Computed values

Task: estimate the r2SCAN meta-GGA result for LiCaCuSiS4 (P31) (remark: without LO-TO splitting).
Answer: highest zone-center phonon 560 cm⁻¹

Q: What does r2SCAN meta-GGA give for Ga4V2O11 (P2_13, #198) (remark: without LO-TO splitting)?
A: The highest zone-center phonon is 1083 cm⁻¹.